Calculated properties

| formula | space group | theory | result |
|---|---|---|---|
| intermetallic MnRh4Ir | Cmmm, orthorhombic | DFT-r2SCAN | reflectance (450 nm) 71 %; reflectance (550 nm) 73 %; reflectance (633 nm) 74 %; reflectance (650 nm) 74 % |
| orthorhombic antimony(III) selenide | - | r2SCAN+rVV10 | electrons per atom (filled shells, Sb 5s) 1.8; band centre from the valence band top (filled shells, Sb 5s) -8.71 eV; electrons per atom (filled shells, Sb 5p) 2.6; electrons per atom (filled shells, Se 4p) 4.4; band centre from the valence band top (filled shells, Se 4p) -2.58 eV |
| strontium platinum copper phosphide (Sr2PtCuP2) | P-6m2, hexagonal | DFT-r2SCAN | unscreened plasma energy of free electrons 3.73 eV; least unscreened plasma energy over polarisations 0.44 eV; lowest plasmon 14.08 eV; sunlight absorbed by an opaque piece 58 %; daylight through a 10 nm film 49 %; width of hyperbolic range 0.59 eV |
| barium strontium magnesium phosphide (BaSrMgP2) | Cmc2_1, orthorhombic | r2SCAN+rVV10 | shear modulus 25.4 GPa; Young's modulus 63.4 GPa; Poisson ratio 0.25; density 3.66 g/cm³; hydrostatic bulk modulus 40.7 GPa; universal anisotropy index 0.61 |
| vanadium manganese silicide (VMnSi4) | C2/m, monoclinic | DFT-r2SCAN | states at the Fermi level per eV per atom of its element (V 3d) 0.78; states at the Fermi level per eV per atom of its element (Mn 3d) 0.72; states at the Fermi level per eV per atom of its element (Si 3p) 0.068 |
| intermetallic CaPd8Cu4 | I4/mmm, tetragonal | DFT-r2SCAN | unscreened plasma energy of free electrons 3.80 eV; lowest plasmon 7.45 eV; plasmonic quality −ε1/ε2 at 633 nm 0.17; sunlight absorbed by an opaque piece 40 %; daylight through a 10 nm film 25 %; width of hyperbolic range 0.00 eV |
| rubidium manganese titanium oxide (RbMn2Ti2O7) | Imm2, orthorhombic | r2SCAN+U | states at the Fermi level per eV per atom of its element (Mn 3d) 0.26; states at the Fermi level per eV per atom of its element (Ti 3d) 0.038; states at the Fermi level per eV per atom of its element (O 2p) 0.059 |
| intermetallic Y3Ag2Sn | Cmmm, orthorhombic | DFT-r2SCAN | interband ε2 (0.5 eV) 46; interband ε2 (0.75 eV) 26; interband ε2 (1 eV) 16; interband ε2 (1.25 eV) 16; interband ε2 (1.5 eV) 17; interband ε2 (2 eV) 15 |
| intermetallic Cu2AgZn | Cmcm, orthorhombic | DFT-r2SCAN | nearest neighbours (Cu–Zn) 2.57 Å; nearest neighbours (Ag–Zn) 2.67 Å |
| lanthanum nickel antimonide (La2Ni8Sb) | Amm2, orthorhombic | DFT-r2SCAN | states at the Fermi level per eV per atom of its element (La 5d) 0.34; states at the Fermi level per eV per atom of its element (La 4f) 0.045; states at the Fermi level per eV per atom of its element (Ni 3d) 0.73; states at the Fermi level per eV per atom of its element (Sb 5s) 0.033; states at the Fermi level per eV per atom of its element (Sb 5p) 0.35 |
| intermetallic Sr2RhAu3Ga4 | P-4m2, tetragonal | DFT-r2SCAN | field gradient Vzz (Sr) 1.05 ×10²¹ V/m²; field gradient's asymmetry (Sr) 0.08; quadrupole coupling size (Sr) 7.74 MHz; highest NQR line (Sr) 1.29 MHz |
| Cs3RbTl2H6 | P-3m1 | r2SCAN+rVV10 | electron density of states mass 0.60 m_e; effective density of conduction states at 300 K 1.2e+19 per cm³; distance to the next conduction band 1.13 eV; hole mass 0.54 m_e; hole density of states mass 0.57 m_e; effective density of valence states at 300 K 1.1e+19 per cm³ |